Computed values

r2SCAN predicts that Fe11 Ir4 Mn1 (Pm-3m) has a magnetic moment of 2.44 μB/atom.

PBEsol predicts that carbon incorporated on the oxygen sublattice (C_O) in nickel aluminate (NiAl2O4) (I4_1/amd) (1 in 16) has a lattice constant a of 5.853 Å, a lattice constant c of 7.707 Å, a mean distance from the doped site to its 4 nearest neighbours of 1.968 Å and a change in volume per atom of 0.478 %.

HSE06 gives a neutral Ta vacancy in TaNb2SiC4 (P3m1) (32-atom cell) a density of states within about 0.4 eV of the Fermi level of 0.297 states/eV per atom.

r2SCAN gives the (110) surface of WPt3Ni (C2/c) (8.4 Å film) a mean distance to the nearest neighbour of 2.564 Å, a distance between the film's outermost nuclei of 7.857 Å and a shortest distance between two atoms of 2.486 Å.

PBEsol predicts that Al1 Co1 Hf1 Ir1 (I-4m2) has a volume of 14.5 Å³/atom.

PBEsol gives Ir substituting for V in B2 VRu (Pm-3m) (1 in 16) a substitution energy of 0.10 eV.

SevenNet-l3i5 (machine-learned potential) predicts that In substituting for Cd (next to 4 Te) in Cd3Hg2STe4 (P1) (1 in 9) has a substitution energy of 0.18 eV.

r2SCAN predicts that K2IrO4 (C2/m) has a formation energy of -1.28 eV/atom.

BEEF-vdW gives Sr8TeSe3H8 (C2/m) (remark: doubtful: it includes the strain energy of another functional's geometry) a formation energy of -1.12 eV/atom.

PET-MAD-S 1.6 (machine-learned potential) gives Ag1 Cl7 Rb2 (C2/m) a formation energy of -1.14 eV/atom.

r²SCAN+D3(BJ) gives phosphorus incorporated on the gallium sublattice (P_Ga) in SC16 gallium arsenide (1 in 16) a substitution energy of 1.58 eV.

PBEsol gives the (100) surface plane of Ga1 In1 Te3 (C2) (12.8 Å film) an ionization potential of 4.53 eV.